DFT results

Crystal; Symmetry; Method; Result
Ca2AlGe; #38; r²SCAN; "unscreened Drude ħω_p 2.57 eV; smallest principal Drude plasma energy ħω_p 1.36 eV; position of the lowest plasmon resonance 12.43 eV; interband threshold energy E_ib 0.39 eV; solar absorptance of an opaque sample 55 %; visible transmittance T_vis at a film thickness of 10 nm 32 %"
Co2RhAl8; #71; r²SCAN; "unscreened Drude ħω_p 3.94 eV; smallest principal Drude plasma energy ħω_p 3.36 eV; position of the lowest plasmon resonance 18.05 eV; solar absorptance of an opaque sample 46 %; visible transmittance T_vis at a film thickness of 10 nm 23 %; hyperbolic bandwidth 0.00 eV"
Zr2FeNi3; R-3m; r²SCAN; "unscreened Drude ħω_p 3.27 eV; smallest principal Drude plasma energy ħω_p 3.21 eV; position of the lowest plasmon resonance 15.84 eV; plasmonic quality factor −ε_1/ε_2 at 633 nm 0.10; solar absorptance of an opaque sample 37 %; visible transmittance T_vis at a film thickness of 10 nm 18 %"
La4SnSeS2; P2/m; r2SCAN+rVV10; "unscreened Drude ħω_p 2.95 eV; smallest principal Drude plasma energy ħω_p 2.64 eV; position of the lowest plasmon resonance 11.59 eV; solar absorptance of an opaque sample 60 %; visible transmittance T_vis at a film thickness of 10 nm 51 %; hyperbolic bandwidth 0.00 eV"
CaLaCo4B4; #123; r²SCAN; "unscreened Drude ħω_p 3.14 eV; smallest principal Drude plasma energy ħω_p 2.99 eV; position of the lowest plasmon resonance 14.24 eV; solar absorptance of an opaque sample 51 %; visible transmittance T_vis at a film thickness of 10 nm 37 %; hyperbolic bandwidth 0.00 eV"
YSn3; #63; r²SCAN; "unscreened Drude ħω_p 4.77 eV; smallest principal Drude plasma energy ħω_p 3.10 eV; position of the lowest plasmon resonance 13.97 eV; plasmonic quality factor −ε_1/ε_2 at 633 nm 0.39; solar absorptance of an opaque sample 33 %; visible transmittance T_vis at a film thickness of 10 nm 21 %"
Hf2PtAl2; #127; r²SCAN; "unscreened Drude ħω_p 2.50 eV; smallest principal Drude plasma energy ħω_p 2.32 eV; position of the lowest plasmon resonance 16.50 eV; solar absorptance of an opaque sample 50 %; visible transmittance T_vis at a film thickness of 10 nm 21 %; hyperbolic bandwidth 0.00 eV"
Pd9PtSb2; #123; r²SCAN; "unscreened Drude ħω_p 2.96 eV; smallest principal Drude plasma energy ħω_p 2.87 eV; plasmonic quality factor −ε_1/ε_2 at 633 nm 0.29; solar absorptance of an opaque sample 33 %; visible transmittance T_vis at a film thickness of 10 nm 18 %; hyperbolic bandwidth 0.00 eV"
Mg2Pd5InSi2; #127; r²SCAN; "unscreened Drude ħω_p 4.11 eV; smallest principal Drude plasma energy ħω_p 3.39 eV; position of the lowest plasmon resonance 17.08 eV; plasmonic quality factor −ε_1/ε_2 at 633 nm 0.25; solar absorptance of an opaque sample 36 %; visible transmittance T_vis at a film thickness of 10 nm 32 %"
La5AuGa4; #123; r²SCAN; "unscreened Drude ħω_p 3.07 eV; smallest principal Drude plasma energy ħω_p 2.32 eV; position of the lowest plasmon resonance 12.31 eV; plasmonic quality factor −ε_1/ε_2 at 633 nm 0.29; solar absorptance of an opaque sample 37 %; visible transmittance T_vis at a film thickness of 10 nm 21 %"
Hf2AuIn; #123; r²SCAN; "unscreened Drude ħω_p 4.77 eV; smallest principal Drude plasma energy ħω_p 4.07 eV; position of the lowest plasmon resonance 13.31 eV; plasmonic quality factor −ε_1/ε_2 at 633 nm 0.32; solar absorptance of an opaque sample 42 %; visible transmittance T_vis at a film thickness of 10 nm 35 %"
Ag4Al; P213; r²SCAN; "unscreened Drude ħω_p 3.65 eV; plasmonic quality factor −ε_1/ε_2 at 633 nm 0.66; solar absorptance of an opaque sample 28 %; visible transmittance T_vis at a film thickness of 10 nm 19 %; interband ε_2 averaged over 800–2500 nm 63"